| formula | symmetry | theory | computed energy band gap [eV] |
|---|---|---|---|
| ordered ZnTe0.8S0.2 | Imm2, No. 44 | DD-r²SCANH with spin-orbit coupling | 2.08 |
| AuO2 (gold dioxide) | P42/mnm, No. 136 | DFT-r2SCAN | 0.00 |
| CoAl2 | Fm-3m | DFT-r2SCAN | 0.00 |
| α-Na2PtO3 | - | DFT-HSE06 | 3.22 |